DFT results

## wurtzite aluminium arsenide (space group P63mc), (11-20)-oriented surface, 8.0 Å thick
r2SCAN+D3(BJ) results
ionization energy: 5.8 eV
observed: AlAs (F-43m): ionisation energy 6 eV

## TeSeO6 (space group C2), sheet, 2 layers
HSE06@PBE results
ionization energy: 10.5 eV

## Ca2F3Cl (space group R3m), (11-20)-oriented surface, 3.9 Å thick
PBE results
ionization energy: 7.1 eV

## WS3 (space group P4/ncc), sheet, 2 layers
r²SCAN results
ionization energy: 6.0 eV

## WSSe, neutral Se vacancy (site 3 of 3) in a sheet, 27-atom cell
HSE06@PBE results
remark: doubtful
ionization energy: 5.7 eV

## BiSbSeTe2 (space group R3m), 2D form, 3 ML
HSE06@PBE results
remark: doubtful
ionization energy: 4.8 eV

## Na2CdSnSe4 (space group C2/m), (010)-oriented surface, 8.0 Å thick
revPBE results
ionization energy: 5.4 eV

## tetragonal LaOCl (space group P4/nmm), (100) surface, 12.4 Å film
BLYP results
ionization energy: 5.4 eV

## InGaS3 (space group R32), (10-10)-oriented surface, 3.7 Å thick
PBE results
ionization energy: 6.3 eV

## wurtzite zinc(II) selenide, (11-20)-oriented surface, 7.9 Å thick
PBE0@PBE results
ionization energy: 6.9 eV
observed: ZnSe (F-43m): ionisation energy 6.76 eV

## ScGaAlN3 (space group P3m1), (11-20)-oriented surface, 6.4 Å thick
HSE03 results
ionization energy: 5.1 eV

## SnSi2 (space group C2/m), (100)-oriented surface, 6.2-Å-thick slab passivated with hydrogen
SCAN results
ionization energy: 5.0 eV

## CuI (space group P4/nmm), sheet, 3 layers
r2SCAN+D3(BJ) results
ionization energy: 4.8 eV
observed: CuI (F-43m): ionisation energy 6 eV (photoemission threshold)

## Al4P3As (space group Cm), (010)-oriented surface, 9.8 Å thick
rSCAN results
ionization energy: 5.9 eV

## indium(III) phosphide (InP), (110)-oriented surface, 10.4 Å thick
PBEsol results
ionization energy: 5.2 eV
observed: ionisation energy 5.69 eV ((110) face, photothreshold)

## SiH (space group P-3m1), 2D form, 5 ML
PBE0@PBE results
ionization energy: 5.9 eV

## Hf3ZrS4Se4 (space group Pm), sheet, 2 layers
PBE results
ionization energy: 5.8 eV

## SrZnPF, (100) film, about 8 Å thick, with Cd for the outermost Zn
optB88-vdW results
ionization energy: 3.7 eV

## Bi3SbTe6 (space group Cm), sheet, 2 layers
HSE06 results
ionization energy: 5.1 eV

## silver bismuth disulfide (AgBiS2) (space group R-3m), (11-20)-oriented surface, 4.0 Å thick
LDA results
ionization energy: 4.8 eV

## ZrSnSeS3, sheet
HSE06 results
remark: doubtful
ionization energy: 6.3 eV

## PbGePBr (space group Pmn21), 2D form, 2 ML
HSE06 results
ionization energy: 5.5 eV

## SnGe (space group F-43m), (110)-oriented surface, 8.8-Å-thick slab passivated with hydrogen
r²SCAN results
ionization energy: 4.7 eV

## aluminium oxide (Al2O3) (space group R-3), (11-20)-oriented surface, 7.2 Å thick
PBE0@PBE results
ionization energy: 9.0 eV